Calculated properties

formula; symmetry; system; theory; remark; result
amorphous multicomponent oxide with In, Ga and Zn cations in a mole ratio of 1:3:6; -; "O atom (bonded to 1 In, 1 Ga and 1 Zn; 3.52 Å from the defect) at interstitial H (charge +1; as a hydroxyl; nearest metals Zn at 2.5 Å, Zn at 2.5 Å, Zn at 2.6 Å, Ga at 3.1 Å and In at 3.6 Å)"; r2SCAN meta-GGA; "not checked against measurements; a learned potential made the glass; includes a lasting rearrangement of the glass; without the cell's charged background, about 0.2 eV higher per unit of positive charge; with the core hole its sign may differ"; "initial-state O 1s core-level shift (CLS) from the mean O binding energy in the defect-free film 0.20 eV; O 1s BE shift (initial state only, same atom, defective minus pristine) 0.16 eV"
H at an interstitial site in amorphous In-Ga-Zn oxide (In:Ga:Zn = 4:2:3 at. ratio); -; 168-atom model no. 5; HSE06 (relaxed in HSE06) + transition-state theory with r2SCAN prefactors; "a learned potential made the glass; the activation energy is too high, to judge by measurements"; log10 D (cm²/s) at 100 °C, q = +1 -19.8
8-formula-unit perovskite SrHfO3 cell containing 1 Bi and 1 Li in place of Sr atoms; -; lowest in energy of the configurations tested, no applied stress, space group Pm; r2SCAN+rVV10; not checked against measurements; "ECoN(Bi) 5.3; largest deviation of Bi from its ideal lattice site 0.43 Å; mean bond distance around Li 2.016 Å; minimum Li bond distance d_min 1.977 Å; ECoN(Li) 2.8; largest deviation of Li from its ideal lattice site 0.89 Å"
non-crystalline SiO2 with 4.1 F atoms per square nanometre; -; ligand transfer F* + CCl4 → Cl* + CFCl3, which hands Cl to a top Si atom (originally bonded to 3 O and 1 F), surface area of 1.45 nm² per cell; rev-vdW-DF2//r2SCAN+rVV10; "not checked against measurements; one patch of a glass that a learned potential made; the surface is metastable, as it has a lower form"; "adsorption energy of the reactant in the initial state, negative when bound -0.42 eV; reaction energy from the separated reactants to the separated products 0.36 eV; reaction energy from the separated reactants to the adsorbed products, before desorption 0.31 eV; E_des(product) 0.04 eV"
polar orthorhombic (Pca21) Hf0.5Zr0.5O2 with Ca on 6.25% of the cation sites and compensating vacancies on 3.12% of the O sites; -; lattice-matched to the polar phase's (001) plane under +2% biaxial strain, own minimum-energy orientation, cation disorder from a single Hf15Zr15Ca2O62 SQS; DFT-LDA; not checked against measurements; "pseudocubic lattice parameter, shortest axis 4.943 Å; middle pseudocubic lattice parameter 5.102 Å; longest pseudocubic lattice constant 5.305 Å"
amorphous multicomponent oxide with In, Ga and Zn cations in a mole ratio of 1:3:2; -; "Zn atom (bonded to 3 O and 1 H; to 4 O without the defect; 1.75 Å from the defect) at an O vacancy holding two H (charge 0; as two H on metals; the missing O was bonded to 1 Ga and 3 Zn; nearest metals Zn at 1.7 Å, Zn at 2.0 Å, Ga at 2.3 Å, Zn at 2.9 Å and Ga at 3.2 Å)"; LAK on r2SCAN geometries; "such values missed their lab check; a learned potential made the glass"; C_Q (e²qQ/h) of ⁶⁷Zn -13.8 MHz
ordered Hf0.5Zr0.5O2; Pc; Ga incorporated on the Hf sublattice adjacent to H in an interstitial position, polar orthorhombic phase, Hf and Zr in alternate (001) planes, charge +1, spin 1/2, about C1 symmetry, nucleus: Ga with 5 O at 1.92 to 2.01 Å and 1 H at 2.15 Å, part of the defect, 2.5 Å from the atom with the most spin; PBEsol on HSE06 geometries; a lower, rearranged state exists; "e²qQ/h for ⁶⁹Ga 16.1 MHz; Voronoi atomic spin population ρ 0.001 electrons"
reaction Rh(cod)(Cp)* → Rh(Cp)* + cod* on Rh(100); -; cod: 1,5-cyclooctadiene; harmonic transition-state theory on r2SCAN+rVV10//rev-vdW-DF2; "the same calculation in rev-vdW-DF2 missed its lab check on barriers; a much lower path may exist; DFT didn't follow the whole path"; "lg(k_fwd/s⁻¹) at 200 °C -8.1; lg(k_fwd/s⁻¹) at 300 °C -4.3; lg(k_fwd/s⁻¹) at 400 °C -1.6; log10 of the reverse rate coefficient in s⁻¹ per surface site at 300 °C, for unit coverages of the reacting species -21.7; log10 of the reaction probability per gas-surface collision at 300 °C -0.8"
amorphous Si2N2O surface with NH2, OH and NH densities of 1.7, 3.4 and 3.4 nm⁻², respectively; -; "F atom (in C2HF3O2; bonded to C; one of 3 alike) of reacted CF3COOH (inserted into a surface Si-N bond), adsorbate coverage of 0.85 per nm²"; PBEsol ΔSCF on r2SCAN+rVV10 geometries; "not checked against measurements; one small patch, and a learned potential made the glass; the surface is metastable, as it has a lower form; other products may be lower"; F 1s binding energy shift relative to F bonded to C in gas-phase CF3COOH -1.45 eV
HBr(ads) on clean Cu(110); -; coverage 0.93 per nm², reacted: split into Br (on Cu) and H (on Cu), 1 Br-H bond opened; rev-vdW-DF2; -; shortest bond from adsorbate Br to surface Cu 2.39 Å
B1 magnesium oxide; -; B incorporated on the Mg sublattice, spin state with total moment 0 μB for defect charge +1 and 1 μB for defect charge 0; r2SCAN meta-GGA; "from an extrapolated curve; such values missed their lab check"; "E_rel (q = 0, from the q = +1 geometry) 1.79 eV; Huang–Rhys S of the final charge state 0 after a vertical transition at the geometry of charge state +1 23"
the aqueous cleavage of the Si-H bond of Si(SiH3)2(OH)-H (a cluster model of silicon) by water (helped by NH3); -; 3 further explicit waters, etchant at 1 mol/L, associative path; r2SCAN-D4/SMD//B3LYP-D4; "this method missed its lab check; the change with temperature is unreliable; rough, as its top isn't a saddle"; log10 of the reaction rate per bond in 1/s from the Eyring equation at 80 °C with 1 M etchant 2.5
the reaction Al(iPr-amd)I* → Al(iPr-amd)* + I* on Al-terminated Ni2Al3(10-11); -; iPr-amd: N,N'-diisopropylacetamidinate; r2SCAN+rVV10//rev-vdW-DF2; this method puts whole depositions too far uphill; ΔEr (each adsorbed species calculated separately) 0.07 eV
t-phase HfO2 (space group P42/nmc) with 6.25 cation% Y and 6.25 cation% Ta; -; lattice-matched to the polar phase's (001) plane under 0% biaxial strain, own minimum-energy orientation, cation disorder from a single Hf28Y2Ta2O64 SQS; HSE06 on r2SCAN+rVV10 geometries; "not checked against measurements; the tetragonal cell is distorted, and is tetragonal only on average"; "energy of the highest filled state with respect to the polar Pca2_1 film's, with the anions as the alignment reference -0.08 eV; CBM position referenced to the CBM of the polar Pca21 film, using anion alignment 0.07 eV"
MoSi2; I4/mmm; interstitial Mo, in an open site, not as a dumbbell, lowest such form found; RPBE + dilute-defect thermodynamics; "not checked against measurements; may not be converged with the cell's size"; "Arrhenius formation energy at 300 °C at exact stoichiometry 9.37 eV; Arrhenius formation energy at 300 °C in Mo-rich material (0.2 at.% excess Mo) 6.13 eV; Arrhenius formation energy at 300 °C in Si-rich material (0.2 at.% excess Si) 11.48 eV"
TiSi; Pnma; interstitial C next to a vacancy of Ti; LAK + defect scattering theory; "not checked against measurements; only the initial slope, as a whole at.% may add far less; only metastable, as the same atoms are lower as a pair"; Δρ0,avg/c in the dilute limit 88.4 μΩ cm per at.%